Calculated properties

Compound & Space group & Functional & Density [g/cm³] & Energy above competing phases [meV/atom] & Cohesive energy [eV/atom] \\
\hline
K2In2Te3 & C2/m & r2SCAN+rVV10 & 4.40 & -21 & 2.97 \\
NbLiCs₂Te₄ & Fddd & r2SCAN+rVV10 & 4.48 & 25 & 3.47 \\